compound	theory	remark	result
a-SiO2-La2O3 (molar ratio 86.4:13.6)	DFT-r2SCAN	a learned potential made the glass	static relative permittivity 7.68
a-SnO2–In2O3–WO3 (66.7 mol% SnO2, 11.1 mol% In2O3, 22.2 mol% WO3)	r2SCAN+rVV10	a learned potential made the glass	density ρ 6.757 g/cm^3; Young's modulus of elasticity 109 GPa; average cation coordination number 5.79; average nearest-neighbor bond length 2.051 angstrom; E_form -1.87 eV/atom
amorphous Ga45Sn29Zn26 oxide	r2SCAN with HSE06's shift	a learned potential made the glass	refractive index (633 nm) 1.995
a-H24Si76 (mass density 2.107 g cm⁻³)	r2SCAN+rVV10	a learned potential made the glass	Young's modulus of elasticity 83.0 GPa; mean coordination number (MCN) 4.00; average nearest-neighbor bond length 2.341 angstrom; E_form 0.222 eV/atom; scalar pressure 1.9 GPa
amorphous Hf69Al21Y10 oxide	r2SCAN with HSE06's shift	a learned potential made the glass	computed Tauc-plot optical bandgap 5.60 eV; refractive index (633 nm) 2.008
a-Ge41Te25S21As13	r2SCAN+rVV10	a learned potential made the glass	density ρ 4.682 g/cm^3; Young's modulus of elasticity 30.0 GPa; mean coordination number (MCN) 2.97; average nearest-neighbor bond length 2.513 angstrom; E_form -0.0266 eV/atom
a-Se80Ge13Sb7	r2SCAN with HSE06's shift	a learned potential made the glass	refractive index (1550 nm) 2.660
a-SiO2–SrO–Y2O3 (55.6 mol% SiO2, 37.4 mol% SrO, 7 mol% Y2O3)	r2SCAN with HSE06's shift	a learned potential made the glass	computed Tauc-plot optical bandgap 6.23 eV; refractive index (633 nm) 1.657
amorphous Si73Al27 oxynitride with 44% N	r2SCAN+rVV10	a learned potential made the glass	density ρ 2.886 g/cm^3; Young's modulus of elasticity 163 GPa; average cation coordination number 4.03; average nearest-neighbor bond length 1.726 angstrom; E_form -2.10 eV/atom
amorphous Ge22As13Se55S10	r2SCAN with HSE06's shift	a learned potential made the glass; this method failed a lab check: Tauc gap, between like materials	computed Tauc-plot optical bandgap 1.72 eV
amorphous Ge20As19Se37S24	r2SCAN with HSE06's shift	a learned potential made the glass	refractive index (1550 nm) 2.429
a-Al2O3–Y2O3–SrO (54.9 mol% Al2O3, 22.1 mol% Y2O3, 23 mol% SrO)	DFT-r2SCAN	a learned potential made the glass	static relative permittivity 11.2
amorphous Co44Fe43B13 alloy	DFT-r2SCAN	a learned potential made the glass	density ρ 7.968 g/cm^3; mean coordination number (MCN) 12.4; average nearest-neighbor bond length 2.484 angstrom; E_form 0.0346 eV/atom
a-TiO2-ZrO2 (molar ratio 78:22)	DFT-r2SCAN	a learned potential made the glass	static relative permittivity 30.9
a-La2O3–Al2O3–HfO2 (33.1 mol% La2O3, 28.2 mol% Al2O3, 38.7 mol% HfO2)	r2SCAN with HSE06's shift	a learned potential made the glass	computed Tauc-plot optical bandgap 5.61 eV; refractive index (633 nm) 1.949
a-Si0.88Al0.12O0.5N0.96	DFT-r2SCAN	a learned potential made the glass	static relative permittivity 7.59
a-ZnO–Ga2O3 (71 mol% ZnO, 29 mol% Ga2O3)	r2SCAN+rVV10	a learned potential made the glass	density ρ 5.326 g/cm^3; Young's modulus of elasticity 97.3 GPa; average cation coordination number 4.28; average nearest-neighbor bond length 1.933 angstrom; E_form -1.78 eV/atom
a-SiO2–GeO2–MgO (71 mol% SiO2, 21 mol% GeO2, 8 mol% MgO)	r2SCAN+rVV10	a learned potential made the glass	density ρ 2.627 g/cm^3; Young's modulus of elasticity 66.1 GPa; average cation coordination number 4.05; average nearest-neighbor bond length 1.682 angstrom; E_form -2.68 eV/atom
a-Se55Ge30Te15	r2SCAN with HSE06's shift	a learned potential made the glass; this method failed a lab check: Tauc gap, between like materials	computed Tauc-plot optical bandgap 1.19 eV
amorphous Al76Nb24 oxide	DFT-r2SCAN	a learned potential made the glass	static relative permittivity 11.5
a-SiO2-La2O3 (molar ratio 94.2:5.8)	r2SCAN+rVV10	a learned potential made the glass	density ρ 2.752 g/cm^3; Young's modulus of elasticity 67.8 GPa; average cation coordination number 4.20; average nearest-neighbor bond length 1.749 angstrom; E_form -3.05 eV/atom
a-Ta2O5–Nb2O5–HfO2 (49.1 mol% Ta2O5, 36.1 mol% Nb2O5, 14.8 mol% HfO2)	DFT-r2SCAN	a learned potential made the glass	static relative permittivity 17.5
a-Se66Ge26Ga8	DFT-HSE06	a learned potential made the glass	computed band gap excluding tail states 2.19 eV
a-In2O3-SnO2 (molar ratio 60:40)	r2SCAN+rVV10	a learned potential made the glass	density ρ 6.809 g/cm^3; Young's modulus of elasticity 108 GPa; average cation coordination number 5.69; average nearest-neighbor bond length 2.134 angstrom; E_form -1.77 eV/atom